DFT results

crystal  symmetry  case  theory  calculated band-gap energy [eV]
HfMoWN3  No. 44  at p = 7.5 GPa  rev-vdW-DF2  0.00
Pd4Cu3Ag2  No. 71  -  DFT-PBEsol  0.00